{"formula": "O6PtSr2Zn", "sg": "P21/c", "xc": "hybrid DFT (HSE06)", "calculated direct gap E_g^dir [eV]": 0.68}
{"formula": "In2Se4SrU", "sg": "P2/m", "xc": "hybrid DFT (HSE06)", "calculated direct gap E_g^dir [eV]": 1.40}